Simulation summary

La-Co compound La₅Co₂ [C2/c, No. 15], (110)-oriented surface, terminated by La over Co / r²SCAN / outward displacement of the outermost La atoms relative to the slab centre -0.21 angstrom
titanium ruthenium silicide TiRuSi [Ima2, No. 46], (110)-oriented surface, terminated by half a layer of Ru over Ti / r²SCAN / outward displacement of the outermost Ru atoms relative to the slab centre -0.42 angstrom